Computed values

Task: estimate the r2SCAN with HSE06 band edges result for Au incorporated on the Zn sublattice in cubic MgZn7Se8 (F-43m) (ordered alloy, Wyckoff position 4b coordinated by 4 Se atoms at 2.47 Å on average, using elemental reservoirs) (remark: not checked against measurements).
Answer: ΔHf (EF = E_VBM + Eg/2) 2.41 eV and preferred defect charge q with the electron chemical potential at mid-gap -1 e

Task: estimate the GGA-PBEsol result for non-polar orthorhombic (Pbcn) Hf0.5Zr0.5O2 with Zn on 6.25% of the cation sites and W on 6.25% of the cation sites (stress-free, one quasi-random Hf14Zr14Zn2W2O64 cell) (remark: not checked against measurements).
Answer: shortest pseudocubic lattice parameter 4.916 Å, median of the three pseudocubic lattice parameters 5.182 Å and largest pseudocubic lattice parameter 5.692 Å

Q: What does r2SCAN on HSE06 geometries give for Ir on In's site in bixbyite In2O3 (Ia-3) (charge +3, spin 3/2, on the In site with 6 O at a mean 2.18 Å, about S6 symmetry)?
A: The total spin-up minus spin-down population of the In atoms is 0.05 electrons, the total spin-up minus spin-down population of the Ir atoms is 1.49 electrons and the total spin-up minus spin-down population of the O atoms is 1.46 electrons.

Q: What does RPBE give for cubic NbN (niobium nitride) (Fm-3m) (uniaxial tension along [111] superimposed on a constant hydrostatic pressure of 8 GPa, other stress components relaxed, stress and strain relative to the hydrostatic state) (remark: in r2SCAN the structure is unstable, or nearly so, even before it's strained)?
A: The true stress σ at a tensile strain of 15% is 25.2 GPa, the true stress σ at a tensile strain of 17.5% is 32.1 GPa, the true stress σ at a tensile strain of 20% is 39.5 GPa, the true stress σ at a tensile strain of 22.5% is 47.4 GPa, the true stress σ at a tensile strain of 25% is 55.4 GPa and the true stress σ at a tensile strain of 27.5% is 62.9 GPa.